DFT results

triply charged cation [Ru(C₃H₄N₂)₃(H₂O)₃]³⁺ in water, octahedral, doublet, ligand bound by 3 ring N, protonated at ring N ×3; ligand, in any protonation state: imidazole by B3LYP-D4/C-PCM with no outer waters => shortest bond length from Ru to the ligand's ring N 2.010 Å, longest bond length from Ru to the ligand's ring N 2.044 Å, r_min(Ru–O_water) 2.107 Å, length of the longest ruthenium–water bond 2.143 Å